gas-phase ligand exchange Hf(N(CH3)2)4 + Zn(C2H5)2 → Hf(N(CH3)2)3(C2H5) + Zn(N(CH3)2)(C2H5) / PBE0-D3(BJ)//ωB97X-D3(BJ) (remark: not checked against measurements) / reaction enthalpy at 298 K: 70.7 kJ/mol
hafnium orthosilicate (I4₁/amd, no. 141), substitutional iron on the hafnium site, charge -1, spin 5/2, about D2d symmetry, nucleus: Si with 4 O at 1.62 to 1.63 Å, 3.56 Å from the atom with the most spin, mean of 4 alike / HSE06 (remark: the isotropic part lacks core polarization) / isotropic ²⁹Si hyperfine coupling a: -2.25 MHz / axial ²⁹Si hyperfine coupling b (A∥ = a + 2b): -0.55 MHz
zinc-blende GaAs (F-43m), Mg on Ga's site next to N on As's site, charge -1, atom: N with 3 Ga at 2.02 Å and 1 Mg at 2.12 Å, part of the defect / r2SCAN ΔSCF (remark: such values missed their lab check; one k-point can split like atoms by about 0.3 eV) / core-level N 1s binding-energy shift (relative to N on As's site at charge 0): -0.65 eV / initial-state part of the N 1s shift (relative to N on As's site at charge 0): -0.84 eV / final-state (screening) part of the N 1s shift (relative to N on As's site at charge 0): 0.19 eV
baddeleyite-type hafnia, substitutional carbon on the oxygen site complexed with a vacant oxygen site, O sites with 4 Hf ligands, mean bond length 2.20 Å, and 3 Hf ligands, mean bond length 2.08 Å, net spin moment 1 μB when the charge is -1 and 0 μB when it is -2, metastable geometry at charge -2 / HSE06 (remark: such values missed their lab check) / relaxation energy (charge -1, from the geometry of charge -2): 0.99 eV / Huang Rhys factor (charge -1, from the geometry of charge -2): 34 / effective phonon energy (charge -1, along the -1/-2 configuration coordinate): 23 meV / relaxation energy (charge -2, from the geometry of charge -1): 0.90 eV / Huang Rhys factor (charge -2, from the geometry of charge -1): 31 / effective phonon energy (charge -2, along the -1/-2 configuration coordinate): 22 meV
adsorbate-free Cu(111), Pt atom (in C8H13Pt; bonded to 7 C, and to 3 Cu of the surface) of the adsorbed product of the step Pt(MeCp)Me3 → Pt(MeCp)Me2* + Me*, adsorbate coverage of 1.14 per nm² / r2SCAN on r2SCAN+rVV10 geometries (remark: the product may have lower forms) / Bader charge of Pt (ground state): 0.16 e / Bader charge of Pt (with the core hole, counting its charge): 0.22 e / adsorbate's gain of Bader electrons with the core hole (which overstates the charge transfer): 0.77
α-cristobalite SiO₂(101) with a single-silanol density of 4.9 nm⁻², reaction Ta-O-H* + SiH(NMe2)3 → Ta-O-SiH(NMe2)2* + HNMe2 (next cycle's ligand exchange; following O-H* + TaCl5 → O-TaCl4* + HCl and then O-TaCl4* + H2O → O-TaCl3(OH)* + HCl and then O-TaCl3(OH)* + H2O → O-TaCl2(OH)2* + HCl and then O-TaCl2(OH)2* + H2O → O-TaCl(OH)3* + HCl and then O-TaCl(OH)3* + H2O → O-Ta(OH)4* + HCl; the grafted Ta is bonded to one O and one OH of the surface), 1.63 nm² supercell / r2SCAN+rVV10 / length of the new Si-O bond in the product: 1.66 Å
As-doped layered hexagonal Al₀.₆₇Sc₀.₃₃N, held flat, with As on 4.17% of anion sites, fully relaxed, single Al₃₂Sc₁₆N₄₆As₂ SQS / r2SCAN (remark: not checked against measurements) / energy relative to the wurtzite phase: 159.2 meV per formula unit
substitutional F on the O site in amorphous In-Zn-O (In:Zn = 1:1), averaged over sites / HSE06 (relaxed in HSE06) (remark: a learned potential made the glass; not checked against measurements; a lower hop is often missed; one hop doesn't show how mobile it is; the sites that gave a value needn't be typical) / lowest single-hop barrier (charge +1, F moves to another place): 1.75 eV
substrate-free Hf₀.₅Zr₀.₅O₂ film 6 cation layers thick, cut parallel to the (-111) plane of the monoclinic P21/c crystal, layer-ordered Hf/Zr, no adsorbates, 1 Mg on Hf sites with 1 O vacancy per 44 Å² cell, dopants in the middle layers / r2SCAN+rVV10 (remark: not checked against measurements) / solution energy (taking up rock-salt MgO and giving off monoclinic HfO2): 2.109 eV per Mg / magnitude of the change on doping in the vacuum-level step: 0.16 eV
MoO2Cl2 adsorbed on Ge(111), with one H on each top Ge atom, coverage 0.80 per nm², intact / r2SCAN+rVV10 / deformation energy of the surface: 0.01 eV / deformation energy of the adsorbate: 0.02 eV / interaction energy of the deformed adsorbate and surface: -0.36 eV / nonlocal dispersion term of the adsorption energy: -0.25 eV / zero-point energy change on adsorption: 0.01 eV / highest harmonic wavenumber of the adsorbate: 1027 cm-1
low-density amorphous structure of InGaZnO₄ at 4.75 grams per cubic centimetre, Ga atom (bonded to 4 O; 3.02 Å from the defect) at an O vacancy holding one H (charge +1; as H on metal; the missing O was bonded to 2 In and 1 Ga; nearest metals Ga at 1.7 Å, In at 2.2 Å, In at 2.3 Å, Ga at 3.0 Å and Zn at 3.1 Å) / r2SCAN (remark: not checked against measurements; a learned potential made the glass; without the cell's charged background, about 0.2 eV higher per unit of positive charge; with the core hole its sign may differ) / initial-state Ga 1s binding-energy shift (relative to its element's mean in the defect-free film): 0.27 eV / initial-state Ga 1s binding-energy shift (relative to the same atom without the defect): -0.13 eV
dissociation of adsorbed HCOOH into adsorbed CHOH and O on CH₂CHCHCH₂-precovered Mo(110) (1.8 CH₂CHCHCH₂ per nm²), surface cell area 1.12 nm² / rev-vdW-DF2 (remark: this method missed its lab check on clean surfaces' barriers; the layer has a lower arrangement that the search missed; the barrier may be too high, as the path starts above the reactants' lowest state) / activation barrier from the adsorbed reactant: 0.43 eV / reverse activation barrier from the separately adsorbed products: 1.66 eV / energy of the transition state less that on the clean surface, both relative to the gas: 0.12 eV
tantalum diboride (P6/mmm, no. 191), additional atom of magnesium, having replaced one B by kick-out, that B pushed off its site / r2SCAN / Bader charge of Mg: 1.54 e / magnetic moment of Mg: 0 μB / relaxation volume: 23.6 Å³ / shortest Mg-B distance: 2.03 Å / shortest Mg-Ta distance: 2.61 Å
gaseous Sb(SMe)3, name: tris(methanethiolato)antimony / G0W0@ωB97X-D3(BJ)//ωB97X-D3(BJ) (remark: not checked against measurements) / binding energy of occupied level 14 (counted from the highest, with levels of like energy grouped): 24.1 eV / binding energy of occupied level 15 (counted from the highest, with levels of like energy grouped): 24.4 eV
amorphous indium gallium zinc oxide with an atomic ratio of In:Ga:Zn = 2:3:1, O atom (bonded to 3 In and 1 Ga; 3.15 Å from the defect) at an O vacancy holding one H (charge +1; as H on metal; the missing O was bonded to 2 In and 2 Ga; nearest metals In at 2.1 Å, Ga at 2.2 Å, Ga at 2.4 Å, In at 2.5 Å and Zn at 2.9 Å) / LAK on r2SCAN geometries (remark: such values missed their lab check; a learned potential made the glass) / quadrupole coupling C_Q of ¹⁷O: 3.11 MHz
prereaction complex for gas-phase formation of SiCl₂(OH)₂ and HCl from SiCl₃OH and H₂O by protonolysis, calculated as a singlet / PW6B95-D3(BJ)//ωB97X-D3(BJ) (remark: not checked against measurements) / enthalpy at 298 K relative to the separated reactants: -28.5 kJ/mol
non-crystalline In-Zn oxide of metal composition In:Zn = 1:3, O atom (bonded to 2 In and 2 Zn; 3.59 Å from the defect) at interstitial H (charge -1; as H on metal; nearest metals Zn at 1.6 Å, In at 1.9 Å, Zn at 2.7 Å, Zn at 3.0 Å and Zn at 3.1 Å) / HSE06 on r2SCAN geometries (remark: such values missed their lab check; a learned potential made the glass; usually not the lowest form at this charge) / quadrupole coupling C_Q of ¹⁷O: 2.61 MHz
non-crystalline In-Zn oxide of metal composition In:Zn = 5:1, In atom (bonded to 6 O; 3.75 Å from the defect) at interstitial H (charge +1; as a hydroxyl; nearest metals Zn at 2.5 Å, Zn at 2.5 Å, In at 2.7 Å, In at 2.7 Å and In at 2.8 Å) / r2SCAN (remark: such values missed their lab check, which had only other elements; a learned potential made the glass) / quadrupole coupling C_Q of ¹¹⁵In: 162 MHz / field-gradient asymmetry η: 0.28
gas-phase ligand exchange Nb((CH3)3CN)(N(CH3)2)3 + SiH2I2 → Nb((CH3)3CN)(N(CH3)2)2I + SiH2IN(CH3)2 / ωB97M-V//ωB97X-D3(BJ) (remark: not checked against measurements) / reaction enthalpy at 298 K: -95.2 kJ/mol / Gibbs energy of reaction at 100 °C and 1 bar: -99.6 kJ/mol / Gibbs energy of reaction at 200 °C and 1 bar: -100.2 kJ/mol / Gibbs energy of reaction at 300 °C and 1 bar: -100.7 kJ/mol / Gibbs energy of reaction at 400 °C and 1 bar: -101.1 kJ/mol
4H-silicon carbide, antisite carbon on the silicon sublattice complexed with substitutional vanadium on the silicon site, lowest-energy structure taken separately for each charge / DD-r2SCAN (remark: not checked against measurements) / relaxation volume (charge 0): -6.3 Å³ / slope of the formation energy with tensile biaxial strain in the (001) plane (charge 0): 133 meV/% / slope of the formation energy with tensile strain under uniaxial stress along [100] (charge 0, minimum over orientations): 21 meV/% / slope of the formation energy with tensile strain under uniaxial stress along [100] (charge 0, maximum over orientations): 71 meV/%
gaseous VBr4, name: vanadium tetrabromide / G0W0@ωB97X-D3(BJ)//ωB97X-D3(BJ) (remark: not checked against measurements) / binding energy of occupied level 1 (counted from the highest, with levels of like energy grouped): 9.4 eV / binding energy of occupied level 2 (counted from the highest, with levels of like energy grouped): 10.7 eV / binding energy of occupied level 3 (counted from the highest, with levels of like energy grouped): 11.9 eV / binding energy of occupied level 4 (counted from the highest, with levels of like energy grouped): 12.0 eV / binding energy of occupied level 5 (counted from the highest, with levels of like energy grouped): 12.2 eV / binding energy of occupied level 6 (counted from the highest, with levels of like energy grouped): 12.3 eV
(Be, Hf) co-doped layered hexagonal AlN with 8.33% Be and 8.33% Hf on the cation sites, layers held flat, fully relaxed, single Al₄₀Be₄Hf₄N₄₈ SQS / r2SCAN+rVV10 (remark: the same calculation in HSE06 missed its lab check) / computed band gap (counting any defect levels): 2.66 eV
hydroxylated (0001) surface of hexagonal La₂O₃ with 10.0 OH groups per nm², B atom (in B2H6; bonded to 4 H) of reacted B2H6 (rearranged), adsorbate coverage of 0.83 per nm² / r2SCAN ΔSCF on r2SCAN+rVV10 geometries (remark: not checked against measurements; one of several forms of this termination; the surface is metastable, as it has a lower form; other products may be lower) / initial-state part of the B 1s shift (relative to B bonded to 4 H and B in gaseous B2H6): -2.69 eV
the reaction CH3CH2I* → CH3CHI* + H* on Ru(0001) precovered with 2.9 tmm per nm², 1.02 nm² cell, tmm: trimethylenemethane / harmonic transition-state theory on optB88-vdW//rev-vdW-DF2 (remark: the same calculation in rev-vdW-DF2 missed its lab check on clean surfaces' barriers; further bonds break past the saddle) / log10 of the forward rate constant in s⁻¹ (200 °C): -5.1 / log10 of the forward rate constant in s⁻¹ (300 °C): -2.2 / log10 of the forward rate constant in s⁻¹ (400 °C): -0.2 / log10 of the backward rate constant in s⁻¹ (300 °C, per site at unit coverages): 4.2 / log10 of the reaction probability per collision from the gas (300 °C, if the layer doesn't block it): -14.7
monoclinic HfO₂(001) slab confined between the (001) faces of two TaN electrodes, Ta atom (bonded to 1 O at 2.02 Å and 5 N at 2.06 to 2.22 Å; bonded to the added O; 2.3 Å into the electrode from the electrode's outer plane) at interstitial O (3.4 Å into the electrode from the electrode's outer plane) in a stack / LAK ΔSCF on r2SCAN geometries (remark: atoms' shifts narrowly missed their lab check; one small model of the interface; the stack has a lower, rebuilt form; includes a wider rearrangement of the stack) / difference of the Ta 4f binding energy from that of gaseous TaF5 (the solid's counted from the Fermi level, and the gas's from the vacuum level): -11.31 eV / core-level Ta 4f binding-energy shift (relative to the mean line inside the electrode without the defect): 0.56 eV
clean Si₀.₅Ge₀.₅(100)-p(2×2) with buckled dimers, etch step CH2F2(g) → CH2F (on 1 Ge) + F (on 1 Si) (CH2F2 breaking its C-F bond), 1.22 nm² surface cell / RPBE//r2SCAN+rVV10 (remark: not checked against measurements; one random arrangement of the alloy) / activation barrier (from the adsorbed state): 0.51 eV / transition-state energy (relative to the separated reactants): 0.70 eV / reverse barrier: 2.51 eV / overall barrier (largest rise from any state to a later one): 0.70 eV
AlCl₂–H bond-breaking step AlHCl₂* → AlCl₂* + H* on Al-terminated D023-ZrAl₃(110) / RPBE//rev-vdW-DF2 (remark: this method puts whole depositions too far uphill) / reaction energy (each species adsorbed separately): 0.11 eV
a shorted capacitor of polar (Pca21) ZrO2 (001) between RuAl(110) electrodes, 8 cation planes thick, CsCl-type RuAl strained to fit the film, abrupt single-domain model, polarization counted from cubic fluorite, polarized from bottom to top, with one O moved from the film's outermost layer into the electrode at the bottom interface, one per 80 Å², neutral cell, planes counted from the interface that the polarization points away from / r2SCAN+rVV10 (remark: not checked against measurements) / out-of-plane polar cation-anion offset in cation plane 2: 0.30 Å / out-of-plane polar cation-anion offset in cation plane 3: 0.31 Å / out-of-plane polar cation-anion offset in cation plane 4: 0.32 Å / out-of-plane polar cation-anion offset in cation plane 5: 0.32 Å / out-of-plane polar cation-anion offset in cation plane 6: 0.33 Å / out-of-plane polar cation-anion offset in cation plane 7: 0.33 Å
non-crystalline In-Ga oxide of metal composition In:Ga = 1:2, O atom (bonded to 3 In and 1 Ga; 3.03 Å from the defect) at an O vacancy (charge +2; the missing O was bonded to 2 In and 1 Ga; nearest metals Ga at 2.2 Å, In at 2.5 Å, Ga at 2.5 Å, In at 2.9 Å and In at 3.5 Å) / r2SCAN (remark: such values missed their lab check; a learned potential made the glass) / quadrupole coupling C_Q of ¹⁷O: 2.52 MHz / field-gradient asymmetry η: 0.28
bare Pd(111) substrate, ordered monolayer of the phosphonic acid C10H6F17O3P (R-PO(OH)2 → RPO3H* + ½ H2, R = 1H,1H,2H,2H-perfluorodecyl), packing density 3.05 molecules/nm², 1 per supercell / r2SCAN+rVV10 on rev-vdW-DF2 geometries (remark: this kind of calculation missed its lab check; r2SCAN+rVV10's magnetism here may be an artefact; such changes were mostly too negative) / change in work function on coating: 0.57 eV
substrate-free ZrO₂ film 6 cation layers thick, cut parallel to the (001) plane of the monoclinic P21/c crystal, 2×1 lateral cell (54 Å²), no adsorbates, 1 substitutional Sn at Zr sites, dopants in cation layer 1 from the surface / r2SCAN+rVV10 (remark: not checked against measurements) / solution energy (taking up rutile SnO2 and giving off monoclinic ZrO2): 0.212 eV per Sn / change on doping in the vacuum-level step (face near the dopants minus far face): 0.27 eV
Si migration along the N-terminated Rh(111)/TiN(111) coincidence interface, 16:13 supercell match, relative rotation 13.9°, with the strain (-0.4% and -0.4%) applied to TiN / r2SCAN (remark: this method missed its lab check; an idealized interface) / energy of the substitutional Si above the most stable state of Si there: 0.00 eV / energy of the pair of substitutional Si and a vacancy on Rh sites above the most stable state of Si there: 0.36 eV